DFT results

| Compound | Symmetry | Case | Method | Remark | Result |
|---|---|---|---|---|---|
| (2×1)-reconstructed Si(100) surface with each dimer atom capped by one F | - | surface F atom (bonded to Zr of the adsorbate; 0.3 Å below the adsorbate-free surface's top heavy atom) beside reacted ZrCl4 (split into Cl3FZr (with F from the slab, on F) and Cl (on Si)), coverage 0.85 × 10¹⁴ cm⁻² | r2SCAN+rVV10 | other products may be lower | bond length F-Zr (to the adsorbate) 1.94 Å |
| gas-phase dissociative ionization e⁻ + GeMe2I2 → GeMe2I⁺ + I + 2 e⁻ | - | - | CCSD(T)//ωB97X-D3(BJ) | not checked against measurements | thermochemical threshold energy at 0 K 9.66 eV |
| BCoRe | Pnma, orthorhombic | r2SCAN-relaxed structure, b < a < c | LAK | - | mean Fermi velocity 2.47 ×10⁵ m/s |
| isolated Pt adatom on the bare TiN(100) surface | - | - | transition-state theory on r2SCAN+rVV10 | this method missed its lab check on barriers; the program warned about an electronic state; only a scale, as the barrier is under 3 kT | rate per path of hopping in the easiest direction (250 °C) 1.2e+11 s⁻¹; rate per path of hopping in the easiest direction (400 °C) 2e+11 s⁻¹ |
| Cl adsorbed on clean Cu(111), coverage 9.1 nm⁻² | - | 0.66 nm² slab cell | r2SCAN+rVV10 | - | number of broken back bonds in the cell 0.0 |
| cadmium sulfide | P6<sub>3</sub>mc, hexagonal | I2 stacking fault on (0001) | r2SCAN | - | fault energy 12.2 mJ/m²; fault energy before relaxation 12.3 mJ/m² |
| clean Ru(0001) | - | reaction [C4H9S]* + Ru(C6H6)(chd) → [C4H9S]Ru(C6H6)* + chd (Ru(C6H6)(chd) = (benzene)(1,3-cyclohexadiene)ruthenium) at a full inhibitor layer of butanethiol (bound by BuSH → C4H9S* + ½ H2; 5.7 per nm²), 10 Pa gas pressure, 1.57 nm² cell | transition-state theory on optB88-vdW//r2SCAN+rVV10 | not checked against measurements; from a constrained structure, not a true saddle; the final products' energy is unknown; with estimated vibrations | log10 of the net rate per site in s⁻¹, ignoring competing reactions (150 °C) -75.8; log10 of the net rate per site in s⁻¹, ignoring competing reactions (250 °C) -61.6; log10 of the net rate per site in s⁻¹, ignoring competing reactions (350 °C) -51.9 |
| O at an interstitial site in amorphous In-Zn oxide (In:Zn = 1:3 at. ratio) | - | at a site where it rests at charge 0 as a peroxide ion, with O bonded to Zn at 2.08 Å, In at 2.27 Å, and O bonded to Zn at 2.02 Å, Zn at 2.02 Å, Zn at 2.05 Å, Fermi level at the conduction band minimum, against ½O2 | r2SCAN | a learned potential made the glass; not checked against measurements, and a related check on crystals missed; a single hole may be bound too weakly; one site in one model; includes a lasting rearrangement of the glass | formation energy (charge -1) 0.63 eV |